Formula & System & Theory & Remark & Net Co growth per cycle (100 °C) [atoms/nm²] & Net Si growth per cycle (100 °C) [atoms/nm²] & Net Co growth per cycle (200 °C) [atoms/nm²] & Net Si growth per cycle (200 °C) [atoms/nm²] & Net Co growth per cycle (300 °C) [atoms/nm²] & Net Si growth per cycle (300 °C) [atoms/nm²] \\
\hline
thermal ALD of CoSi on Co/Si-terminated CoSi(100) from Co(acac)3, then SiH4, then H2 & doses: 10 Pa for 2 s then 100 Pa for 10 s then 100 Pa for 10 s, with 5 s purges, acac: acetylacetonate & a mean-field microkinetic model on RPBE//rev-vdW-DF2 (worse than guessing on published processes) & this model missed its lab check; the model has no sink for the precursor's carbon, so any that stays limits growth; no growth of CoSi; that may be false, as this functional puts deposition too far uphill & 0.00 & 0.00 & 0.00 & 0.00 & 0.00 & 0.00 \\
thermal ALD process for CoSi$_{2}$ with Co(CH$_{2}$CHCH$_{2}$)(CO)$_{3}$ as the first precursor and Si$_{3}$H$_{8}$ as the second reactant on Si-terminated CoSi$_{2}$(111) & doses: 10 Pa for 2 s then 100 Pa for 10 s, with 5 s purges & a mean-field microkinetic model on RPBE//rev-vdW-DF2 (worse than guessing on published processes) & this model missed its lab check; growth from the precursor alone may be false; the model has no sink for the precursor's carbon, so any that stays limits growth; no growth of CoSi2; that may be false, as this functional puts deposition too far uphill & 0.00 & 0.00 & 0.00 & 0.00 & 0.00 & 0.00 \\